Computed values

When Cu substituting for Al at the (211) twin boundary in θ-CuAl2 (areal solute density 1.36 atoms/nm²) is calculated with r2SCAN (remark: not checked against measurements; may include another fault beside the boundary), the segregation energy at the most favorable site relative to the corresponding bulk CuAl2 site, negative if segregating is -0.49 eV.